DFT results

formula; case; functional; remark; long-range diffusion barrier relative to the most stable site, q = +1 [eV]
H interstitial in amorphous In-Al-Zn-O (In:Al:Zn = 3:1:2); sample #6, 154 atoms; HSE06; "a learned potential made the glass; the activation energy is too high, to judge by measurements on In-Ga-Zn oxides"; 1.11
interstitial H in amorphous SnO2; 156-atom sample no. 3; HISS; "a learned potential made the glass; the activation energy is too high, to judge by measurements on In-Ga-Zn oxides"; 1.34